Relaxed structures from a DFT study of W on Hf's site next to a vacancy of Zr in HfZrO4 (Pc); polar orthorhombic phase, Hf and Zr in alternate (001) planes

They can include metastable forms, forms that only their symmetry keeps from distorting, and reference structures, such as a clean host or a free molecule. Many lattices were held, and may come from another functional. Learned potentials proposed many of the starting structures, and made any amorphous part.

A supercell with the defect (23 Hf, 96 O, 1 W and 23 Zr atoms, charge -3, net moment 1 μB), relaxed in HSE06:
143
Lattice="-5.2731 -10.1022 5.0861 -5.25 5.0511 -10.1482 5.2808 -5.0511 -10.1641" pbc="T T T"
Zr -0.117 -1.169 -17.776
O -1.387 -4.847 -16.486
O -1.373 0.198 -16.507
O -0.693 -2.188 -15.955
Hf -2.429 -6.18 -15.222
Hf 0.208 -3.866 -15.23
Hf -2.431 -1.172 -15.227
W -4.953 -8.838 -15.123
O -3.667 -5.057 -14.084
O -1.102 -4.912 -13.975
O -3.804 -0.168 -13.961
O -1.182 0.192 -13.952
O -4.528 -8.052 -13.601
O -1.938 -7.237 -13.438
O 0.72 -2.86 -13.441
O -4.568 -2.84 -13.42
O -1.906 -2.181 -13.442
Zr -2.744 -8.923 -12.654
Zr -0.113 -6.234 -12.689
Zr -2.796 -3.902 -12.663
Zr 2.506 -3.846 -12.676
Zr -0.145 -1.183 -12.68
Zr -2.788 1.198 -12.668
O 3.831 -4.911 -11.457
O -4.011 -10.295 -11.42
O -1.383 -9.933 -11.417
O -3.875 -5.17 -11.354
O 1.243 -5.243 -11.417
O -1.327 -4.846 -11.426
O -4.045 -0.135 -11.4
O -1.411 0.189 -11.4
O -3.324 -7.939 -10.863
O -0.727 -7.258 -10.909
O -3.386 -2.776 -10.899
O 1.893 -2.841 -10.91
O -0.721 -2.188 -10.86
O -5.964 -2.169 -10.834
O -3.357 2.217 -10.831
O -5.977 -7.232 -10.419
Hf -2.437 -11.278 -10.154
Hf 0.196 -8.912 -10.167
Hf -2.474 -6.195 -10.197
Hf 2.835 -6.208 -10.166
Hf -5.08 -3.961 -10.219
Hf 0.199 -3.876 -10.153
Hf -5.056 -8.898 -10.1
Hf -2.455 -1.176 -10.145
Hf -5.09 1.184 -10.128
O 4.151 -4.872 -8.967
O -3.798 -10.299 -8.876
O -1.168 -9.929 -8.916
O -3.848 -5.268 -8.864
O 1.461 -5.22 -8.902
O -1.214 -4.885 -8.9
O -3.831 -0.183 -8.88
O -6.451 0.184 -8.87
O -1.206 0.192 -8.881
O -6.454 -4.838 -8.827
O -1.901 -12.291 -8.374
O 0.713 -7.904 -8.386
O 3.356 -7.213 -8.363
O -1.93 -7.246 -8.34
O -4.56 -2.886 -8.345
O 0.631 -2.912 -8.323
O -7.204 -2.16 -8.322
O -1.951 -2.176 -8.342
O -4.558 2.167 -8.32
O -4.547 -7.988 -8.228
O -7.27 -7.155 -8.147
Zr -0.117 -11.289 -7.641
Zr -2.753 -8.94 -7.575
Zr 2.475 -8.893 -7.607
Zr -5.428 -6.267 -7.617
Zr -0.166 -6.241 -7.594
Zr -8.037 -3.867 -7.606
Zr -2.806 -3.882 -7.613
Zr 2.496 -3.821 -7.616
Zr -5.41 -1.211 -7.612
Zr -0.152 -1.19 -7.615
Zr -2.783 1.174 -7.608
O 1.228 -10.287 -6.373
O -1.374 -10.034 -6.381
O -4.046 -10.278 -6.326
O -4.056 -5.242 -6.327
O 1.203 -5.232 -6.324
O -9.374 -5.135 -6.256
O -6.69 -4.868 -6.297
O -1.422 -4.88 -6.33
O -4.041 -0.189 -6.327
O -1.415 0.175 -6.336
O 1.908 -7.863 -5.854
O -0.675 -12.44 -5.834
O -3.321 -7.93 -5.754
O -0.723 -7.278 -5.8
O -3.35 -2.858 -5.792
O -8.635 -2.818 -5.815
O 1.917 -2.838 -5.795
O -5.981 -2.208 -5.805
O -0.723 -2.198 -5.784
O -3.34 2.19 -5.794
O -5.954 -7.244 -5.732
Hf -5.065 -8.947 -5.058
Hf -5.083 -3.884 -5.073
Hf 0.2 -3.867 -5.07
Hf -2.441 -1.176 -5.068
Hf -2.401 -11.297 -4.98
Hf 0.171 -8.984 -5.003
Hf -2.432 -6.251 -5.045
Hf -7.683 -6.243 -5.045
O -1.383 -9.737 -3.929
O -3.893 -10.351 -3.803
O -9.059 -5.286 -3.786
O -3.821 -5.224 -3.814
O -6.436 -4.88 -3.786
O -1.184 -4.86 -3.811
O -3.79 -0.164 -3.805
O -1.173 0.176 -3.827
O -2.035 -12.361 -3.345
O -4.549 -7.945 -3.265
O -4.556 -2.869 -3.285
O 0.682 -2.871 -3.257
O -1.93 -2.172 -3.269
O -7.189 -7.234 -3.245
O -1.955 -7.163 -3.203
Zr -2.725 -8.984 -2.54
Zr -5.389 -6.27 -2.526
Zr -0.157 -6.243 -2.507
Zr -2.777 -3.868 -2.538
Zr -0.162 -1.159 -2.522
O -4.055 -10.276 -1.259
O -4.048 -5.215 -1.265
O -1.469 -9.808 -1.151
O -1.424 -4.848 -1.245
O -3.385 -7.866 -0.706
O -5.993 -7.259 -0.724
O -3.359 -2.839 -0.736
O -0.724 -2.204 -0.724
Hf -2.391 -11.255 0.007
Hf -5.064 -8.926 0
Hf -2.447 -6.238 0.002
O -3.833 -10.286 1.3
O -3.833 -5.217 1.253
O -4.551 -7.924 1.784
